Simulation summary

Q: What does rev-vdW-DF2 give for the elementary step (CH3)2NNH2* → N(CH3)2* + NH2* over Rh(111) at a (Cp) precoverage of 1.9 per nm² (lateral cell area: 1.57 nm²) (remark: this method missed its lab check on clean surfaces' barriers; the clean surface's cell may differ in width)?
A: The transition-state energy relative to that on the clean surface, both referenced to the gas phase is 0.37 eV.